{"formula": "zinc-blende GaN", "case": "[110] axis strained uniaxially by +1.6%", "xc": "LDA", "hole mass (harmonic mean over directions) [m_e]": 0.384, "energy relative to the unstrained cell [meV/atom]": 2.368, "uniaxial stress, positive in tension [GPa]": 4.364, "measured": "unstrained GaN (phase not stated): hole mass = 0.6 m_e (4 K)"}
{"formula": "GaYO3", "sg": "P4mm, No. 99", "case": "using the BiGaO3 cell parameters", "xc": "vdW-DF", "hole mass (harmonic mean over directions) [m_e]": 1.035}
{"formula": "Nb9AsO25", "sg": "P4/n", "case": "-3% uniaxial strain along [110]", "xc": "r2SCAN", "hole mass (harmonic mean over directions) [m_e]": 3.838, "energy relative to the unstrained cell [meV/atom]": 8.497, "uniaxial stress, positive in tension [GPa]": -6.640}
{"formula": "RbCrS2O8", "sg": "P-3", "xc": "r2SCAN", "remark": "doubtful", "hole mass (harmonic mean over directions) [m_e]": 7.812}
{"formula": "SrNa2Se2", "sg": "P-3m1, No. 164", "case": "under biaxial strain of +2% in the (11-20) plane, other dimensions fixed", "xc": "GLLB-SC", "remark": "doubtful", "hole mass (harmonic mean over directions) [m_e]": 0.933}
{"formula": "Kr", "sg": "Fm-3m, No. 225", "case": "external pressure of 4 GPa", "xc": "r2SCAN+rVV10", "hole mass (harmonic mean over directions) [m_e]": 1.112}
{"formula": "C", "sg": "C2/m, No. 12", "case": "[100] axis strained uniaxially by -1%", "xc": "mBJ", "hole mass (harmonic mean over directions) [m_e]": 0.529, "measured": "unstrained C (diamond, Fd-3m): hole mass = 1.1 m_e (300 K)"}
{"formula": "C14H14Cl2N2OZn", "sg": "P-1, No. 2", "case": "external pressure of 3 GPa", "xc": "LDA", "remark": "doubtful", "hole mass (harmonic mean over directions) [m_e]": 1.802}